Compound & Space group & Method & Result \\
\hline
Sr-Pd-Ga-Al compound SrPd2GaAl & P4/nmm, tetragonal & r2SCAN & magnitude of e²qQ/h at the Ga site 3.41 MHz; highest zero-field quadrupole resonance frequency of the Ga nuclei 1.70 MHz; electric field gradient V_zz at Al -0.77 ×10²¹ V/m²; Al quadrupolar asymmetry parameter η_Q 0.00; magnitude of e²qQ/h at the Al site 2.71 MHz; highest zero-field quadrupole resonance frequency of the Al nuclei 0.814 MHz \\
Ti2GeSi3 & C2221 & r2SCAN & formation energy per atom -0.47 eV atom⁻¹ \\
Ag5Zn6Al & C2/m & r2SCAN & unscreened Drude ħω_p 7.74 eV; minimum principal-axis bare plasma energy ħω_p,min 7.64 eV; ħω of the lowest plasmon 10.04 eV; negative of the ratio of the real to the imaginary part of the permittivity at 633 nm 1.0; α_s (opaque sample) 20 %; visible light transmission (VLT) through a 10 nm film 19 % \\
La-Cu-Al compound La2Cu2Al & P4/mbm, tetragonal & r2SCAN & nearest-neighbour Cu–Cu distance 2.53 Å; La–Cu nearest-neighbor distance 2.93 Å; Cu–Al nearest-neighbor distance 3.05 Å \\
calcium lead manganese bromide CaPbMnBr6 & P-31c, trigonal & r2SCAN+U+rVV10 shifted to the HSE06 gap & refractive index perpendicular to the c axis at 589 nm 2.08; refractive index for 589 nm light polarised parallel to the c-axis 2.06 \\
CrRhPd2 & P4/mmm & r2SCAN & CIE L* 85; a* (CIELAB colour) 3; b* 3; CIELAB chroma C* 5 \\
SrPdAg3 & P21/m & r2SCAN & optical dielectric constant (real part, 633 nm) -9.0; imaginary permittivity ε″ at 633 nm 9.0 \\
thulium sulfide Tm5S7 & C2/m, monoclinic & r2SCAN & CIE L* 45; a* (CIELAB colour) 2; b* -9; CIELAB chroma C* 9 \\
Ag4Sb3Se8 & R-3m & r2SCAN+rVV10 & unscreened Drude ħω_p 2.54 eV; minimum principal-axis bare plasma energy ħω_p,min 2.45 eV; ħω of the lowest plasmon 0.97 eV; transparency window width above the plasmon energy 0.00 eV; α_s (opaque sample) 62 %; visible light transmission (VLT) through a 10 nm film 41 % \\
C16H12Cl2O2S & P-1 & r2SCAN+rVV10 & electric field gradient V_zz at S -19.4 ×10²¹ V/m²; S quadrupolar asymmetry parameter η_Q 0.18; magnitude of e²qQ/h at the S site 32.6 MHz; highest zero-field quadrupole resonance frequency of the S nuclei 16.4 MHz \\
La8Ge3SbTe4 & R-3m, rhombohedral & r2SCAN+rVV10 & optical dielectric constant (real part, 633 nm) 7.1; imaginary permittivity ε″ at 633 nm 7.4 \\
CsPBr3 & P-1, triclinic & r2SCAN+rVV10 & electric field gradient V_zz at Cs 6.91 ×10²¹ V/m²; Cs quadrupolar asymmetry parameter η_Q 0.07; magnitude of e²qQ/h at the Cs site 0.573 MHz; highest zero-field quadrupole resonance frequency of the Cs nuclei 0.123 MHz; electric field gradient V_zz at P -12.1 ×10²¹ V/m²; P quadrupolar asymmetry parameter η_Q 0.46 \\
YMg2As2 & P-3m1 & r2SCAN & formation energy per atom -1.03 eV atom⁻¹ \\
La4O3N2 & C2/m & r2SCAN & effective mass of electrons 1.10 m_0 \\
lithium magnesium iridium oxide Li2MgIrO4 & P2/m, monoclinic & HSE06 & computed smallest direct gap 1.17 eV \\
TaSeAt & F-43m, cubic & HSE06 & size of the largest magnetic moment inside any tantalum atomic sphere 0.29 μB \\